At the RPBE ΔSCF on r²SCAN+rVV10 geometries level, a surface Ir atom (bonded to H and 9 Ir, and to Si of the adsorbate; 0.2 Å above the adsorbate-free surface's top heavy atom; one of 3 alike) beside reacted SiH4 (split into SiH (on Ir) and 3 × H (on Ir)) on bare Ir(111) (coverage 0.98 per nm²) (remark: its lab check passed, but had no case like this; other products may be lower) shows an Ir 4f7/2 core-level binding energy (CLBE, Fermi-level reference, aligned to one measured peak) of 60.77 eV and an Ir 4f7/2 binding energy shift relative to the substrate peak of -0.04 eV.